Simulation summary

According to HSE06@PBE, Sn5S3Se7 (space group P3m1) (biaxial ε_∥ = +1.5%, (0001) plane) has a calculated E_gap of 1.4 eV.
According to HSEsol, a sheet of TaInPCl (+1.5% equibiaxial in-plane strain) has a calculated E_gap of 0.0 eV.